Simulation summary

Task: estimate the HSE06 result for a substitutional Ge impurity at the P site in TaPO5 [P4/nmm] (1-in-8 replacement) (remark: doubtful: it includes the strain energy of another functional's geometry).
Answer: substitution energy E_sub 6.10 eV